First-principles data

freboldite (cobalt(II) selenide)
functional: r2SCAN meta-GGA
F_vib including zero-point energy at 50 K: 28 meV atom⁻¹
F_vib including zero-point energy at 100 K: 24 meV atom⁻¹
F_vib including zero-point energy at 200 K: 4 meV atom⁻¹
F_vib including zero-point energy at 298 K: -27 meV atom⁻¹
F_vib including zero-point energy at 600 K: -166 meV atom⁻¹
F_vib including zero-point energy at 1000 K: -410 meV atom⁻¹